First-principles data

| crystal | symmetry | system | theory | result |
|---|---|---|---|---|
| Al4PtPd | P4/mmm | - | PET-OMAD-S (machine-learned potential) | V/N 17.1 A^3/atom |
| 4Hb-tantalum disulphide | - | -1% biaxial strain parallel to (0001) | rVV10 | theoretical Eg 0.00 eV |